Computed values

We ran DFT-r2SCAN on MoO₃ in Pnma, #62 (remark: has imaginary modes) and found that its maximum polar-mode LO frequency ωLO is 1019 cm-1.
When CaNi₃P₄O₁₄ in P2₁/c, #14 is calculated with r²SCAN+U and HSE06, the maximum polar-mode LO frequency ωLO is 1240 cm-1.
We ran r²SCAN and r²SCAN+rVV10 on gray Se and found that its maximum polar-mode LO frequency ωLO is 222 cm-1.
When GaCaSbO₅ in C2/c, #15 is calculated with DFT-r2SCAN, the maximum polar-mode LO frequency ωLO is 815 cm-1.
We ran DFT-r2SCAN on Ag₃PS₄ in Pmn2₁, #31 and found that its maximum polar-mode LO frequency ωLO is 539 cm-1.
We ran DFT-r2SCAN on VBO₄ in I4̄, #82 and found that its maximum polar-mode LO frequency ωLO is 1129 cm-1.
When ordered Mg₀.₅Zn₀.₅Se₀.₅S₀.₅ in R3m, #160 is calculated with DFT-r2SCAN, the maximum polar-mode LO frequency ωLO is 387 cm-1.
When Ir₃Sr₂O₈ in C2/m, #12 is calculated with PBEsol+U, the maximum polar-mode LO frequency ωLO is 615 cm-1.
We ran r²SCAN+rVV10 and HSE06 on GdSI in Pmmn and found that its maximum polar-mode LO frequency ωLO is 334 cm-1.
When Al₂CaC₂ in P3̄m1, #164 is calculated with DFT-r2SCAN, the maximum polar-mode LO frequency ωLO is 757 cm-1.
We ran r²SCAN and r²SCAN+rVV10 on Bi₄RuBr₂ in C2/m, #12 and found that its maximum polar-mode LO frequency ωLO is 219 cm-1.
When C₃H₁₂Li₂N₆O₇S in C2/c, #15 is calculated with r²SCAN and r²SCAN+rVV10, the maximum polar-mode LO frequency ωLO is 3608 cm-1.
When MoN₂F₅ in Immm, #71 is calculated with r²SCAN+U+rVV10 and HSE06, the maximum polar-mode LO frequency ωLO is 770 cm-1.
When GaAl₂P₃O₁₂ in C2, #5 is calculated with DFT-r2SCAN, the maximum polar-mode LO frequency ωLO is 1240 cm-1.
When Ag₂BaF₈ in I4̄, #82 is calculated with DFT-r2SCAN, the maximum polar-mode LO frequency ωLO is 637 cm-1.
When In₂Mn₃F₈ in C2/m, #12 is calculated with r²SCAN+U+rVV10 and HSE06, the maximum polar-mode LO frequency ωLO is 441 cm-1.
When In2Te5 in C2/m is calculated with r²SCAN and r²SCAN+rVV10, the maximum polar-mode LO frequency ωLO is 200 cm-1.
We ran DFT-r2SCAN on CuCsC₂ in P4₂/mmc, #131 and found that its maximum polar-mode LO frequency ωLO is 663 cm-1.
When In₄CdP₄S in R3m, #160 is calculated with r²SCAN and r²SCAN+rVV10, the maximum polar-mode LO frequency ωLO is 345 cm-1.
We ran DFT-r2SCAN on Rb₂PO₃F in Pnma, #62 and found that its maximum polar-mode LO frequency ωLO is 1218 cm-1.
We ran r²SCAN+U and HSE06 on V2(SO4)3 in C2/c and found that its maximum polar-mode LO frequency ωLO is 1376 cm-1.
We ran r²SCAN and r²SCAN+rVV10 on YPSe₂S₂ in P1̄, #2 and found that its maximum polar-mode LO frequency ωLO is 547 cm-1.
We ran r²SCAN and r²SCAN+rVV10 on Al₂SrBa₂As₄ in C2/m, #12 and found that its maximum polar-mode LO frequency ωLO is 376 cm-1.
When BaTe₂ in I4/mcm, #140 is calculated with r²SCAN and r²SCAN+rVV10, the maximum polar-mode LO frequency ωLO is 130 cm-1.